Computed values

crystal, space group, case, theory, work function [eV]
actinium copper germanide Ac3Cu4Ge4, Immm, (114) slab, r2SCAN, 3.52
2H Cu3Al martensite(121) slab, -, -, r²SCAN+rVV10, 4.84
Li-Pt-Al compound LiPt2Al, Fm-3m, (111) slab, r2SCAN, 3.45
MnP-type RhSi(011) slab, -, -, r2SCAN, 4.74